[r²SCAN+U] Ba2CoMnAl2F14 (space group C2/c): EFG tensor eigenvalue V_zz for Ba = 3.83 ×10²¹ V/m², asymmetry parameter of the electric field gradient at Ba = 0.26, magnitude of the Ba quadrupole coupling constant = 21.9 MHz, highest nuclear quadrupole resonance frequency of barium = 11.1 MHz, EFG tensor eigenvalue V_zz for Co = 8.98 ×10²¹ V/m², asymmetry parameter of the electric field gradient at Co = 0.31
[r²SCAN+rVV10] Ba₂SbTeSe₅ (space group Cmc2₁, #36): EFG tensor eigenvalue V_zz for Sb = -11.5 ×10²¹ V/m², asymmetry parameter of the electric field gradient at Sb = 0.23, magnitude of the Sb quadrupole coupling constant = 151 MHz, highest nuclear quadrupole resonance frequency of antimony = 44.8 MHz, EFG tensor eigenvalue V_zz for Te = -72.1 ×10²¹ V/m², asymmetry parameter of the electric field gradient at Te = 0.00
[r²SCAN+rVV10] C₂H₆Br₃InSe (space group Pnma, #62): EFG tensor eigenvalue V_zz for In = 2.71 ×10²¹ V/m², asymmetry parameter of the electric field gradient at In = 0.19, magnitude of the In quadrupole coupling constant = 50.7 MHz, highest nuclear quadrupole resonance frequency of indium = 8.42 MHz, EFG tensor eigenvalue V_zz for C = 3.54 ×10²¹ V/m², asymmetry parameter of the electric field gradient at C = 0.04
[r²SCAN+rVV10] Sb₂As (space group C2/m, #12): EFG tensor eigenvalue V_zz for As = -3.61 ×10²¹ V/m², asymmetry parameter of the electric field gradient at As = 0.42, magnitude of the As quadrupole coupling constant = 27.2 MHz, highest nuclear quadrupole resonance frequency of arsenic = 14.0 MHz
[r2SCAN meta-GGA] La₂O₂(CN₂) (lanthanum oxycyanamide) (space group P3̄m1, #164): EFG tensor eigenvalue V_zz for La = 8.28 ×10²¹ V/m², asymmetry parameter of the electric field gradient at La = 0.00, magnitude of the La quadrupole coupling constant = 41.2 MHz, highest nuclear quadrupole resonance frequency of lanthanum = 8.83 MHz, EFG tensor eigenvalue V_zz for C = -4.05 ×10²¹ V/m², asymmetry parameter of the electric field gradient at C = 0.00
[r²SCAN+rVV10] C₁₁H₈FeN₄O₇ (space group P1̄, #2): EFG tensor eigenvalue V_zz for Fe = 13.8 ×10²¹ V/m², asymmetry parameter of the electric field gradient at Fe = 0.06
[r²SCAN+rVV10] Ba₅AuBi₂O (space group P4/mmm, #123): EFG tensor eigenvalue V_zz for Bi = -3.89 ×10²¹ V/m², asymmetry parameter of the electric field gradient at Bi = 0.00, magnitude of the Bi quadrupole coupling constant = 39.7 MHz, highest nuclear quadrupole resonance frequency of bismuth = 6.61 MHz, EFG tensor eigenvalue V_zz for O = 5.66 ×10²¹ V/m², asymmetry parameter of the electric field gradient at O = 0.00
[r2SCAN meta-GGA] BiMoO4Cl (space group C2/m): EFG tensor eigenvalue V_zz for Bi = -16.3 ×10²¹ V/m², asymmetry parameter of the electric field gradient at Bi = 0.46, magnitude of the Bi quadrupole coupling constant = 166 MHz, highest nuclear quadrupole resonance frequency of bismuth = 27.2 MHz, EFG tensor eigenvalue V_zz for Mo = 2.72 ×10²¹ V/m², asymmetry parameter of the electric field gradient at Mo = 0.76